Simulation summary

At the harmonic transition-state theory on rev-vdW-DF2 level, the reaction Si(CH3)2* → SiCH3* + CH3* on Ni(111) (remark: this method missed its lab check on barriers) shows a log10 of the forward rate constant in s⁻¹ (200 °C) of 7.4, a log10 of the forward rate constant in s⁻¹ (300 °C) of 8.2, a log10 of the forward rate constant in s⁻¹ (400 °C) of 8.9 and a log10 of the backward rate constant in s⁻¹ (300 °C, per site at unit coverages) of 6.8.